{"compound": "TiNb2Mo4Al", "space_group": "R-3m, #166", "method": "PET-OMat-S (machine-learned potential)", "frequency of the lowest Γ-point optical mode (negative values denote imaginary frequencies) [cm-1]": 103.1}
{"compound": "SrCa2Au", "space_group": "P4mm, #99", "method": "hybrid DFT (HSE06)", "theoretical band gap [eV]": 0.00}